Computed values

At the ωB97X-D3(BJ) level, the gas-phase ligand exchange Ta((CH3)3CN)(N(CH3)2)3 + Si2H6 → TaH((CH3)3CN)(N(CH3)2)2 + CH3N(CH3)SiH2SiH3 shows a ΔS_rxn at 298 K and 1 bar of 46.0 J/(mol K).

According to ωB97M-V/SMD//B3LYP-D4, the fourth transition state in the aqueous oxidation of the Si-P bond of SiH2(OH)-PH2 (a cluster model of phosphorus-doped silicon) by H2SO5 (3 further explicit waters, etchant at 1 mol/L, its parts already together, multistep oxidation; at this point: Si-P breaks) has a Wiberg bond order (WBO) of the silicon–phosphorus bond to the leaving group of 0.29, an IAO atomic charge at the Si centre of 1.27 e and an IAO atomic charge on the departing P atom of 0.66 e.

At the r2SCAN level, Ge in fcc Rh at the Σ = 11 symmetric tilt boundary, GB plane (113), rotation axis [1-10] (solute coverage of one atom per 0.84 nm²) (remark: this method missed its lab check) shows a segregation energy at the most stable site, relative to a substitutional site in bulk Rh (negative = favorable segregation) of -0.30 eV.

According to optB88-vdW//rev-vdW-DF2, loss of one Br atom from adsorbed SiBr3 to the surface, forming SiBr2* and Br*, on Si-terminated Mo5Si3(110) (remark: the same calculation in rev-vdW-DF2 missed its lab check; further bonds break past the saddle) has an energy barrier for the surface reaction from the adsorbed initial state of 0.16 eV.

According to harmonic transition-state theory on r2SCAN+rVV10//rev-vdW-DF2, the reaction Cu(acac)2* → Cu(CH3C(O)CHC(CH2)O)(acac)* + H* on Al-terminated θ-CuAl2(001) precovered with 2.7 C2H5 per nm² (1.83 nm² cell, acac: acetylacetonate) (remark: the same calculation in rev-vdW-DF2 missed its lab check on clean surfaces' barriers; the surface itself rearranges; it may split as it lands; may be too fast, as any rise to the separated fragments isn't counted) has a log10 kf(200 °C) in s⁻¹ of 4.6 and a log10 kf(300 °C) in s⁻¹ of 6.1.

According to LC-ωPBE-D3(BJ)/SMD//B3LYP-D4, HF2⁻ + NH4⁺ cleavage of the B-O bond, borosilicate glass cluster model B(OH)2-OSi(OH)3, in water (associative route in 1 M pre-associated etchant with 3 extra explicit solvent waters) (remark: this method missed its lab check) has a relative free energy ΔG of the adduct IM1 at 25 °C (separated reactants taken as zero) of 11.5 kJ/mol.

At the rev-vdW-DF2 level, (CH3)2NNH2* → CH3N(CH2)NH2* + H* on Ru(0001) at a MeCp precoverage of 1.9 nm⁻² (simulation cell of 1.59 nm² in the surface plane) (remark: this method missed its lab check on clean surfaces' barriers) shows an energy barrier for the surface reaction from the adsorbed initial state of 0.57 eV.

At the HSE06 level, an Al–B defect pair (Al_{Si}–B_{Si}) in β-Si3N4 (space group P63/m, no. 176) (charge -1, spin 1/2, about Cs symmetry, nucleus: Al with 4 N at 1.82 to 1.90 Å, part of the defect, 1.9 Å from the atom with the most spin) shows a quadrupole coupling constant CQ(²⁷Al) of -5.36 MHz, a quadrupolar asymmetry parameter ηQ of 0.43, a net unpaired spin inside the atomic Voronoi polyhedron of 0.000 electrons, a s-orbital spin population in the atom's PAW sphere of -0.003 electrons, a p contribution to the site's PAW-sphere spin magnetisation of -0.005 electrons and a Nd↑ − Nd↓ in the atom's PAW sphere of 0.003 electrons.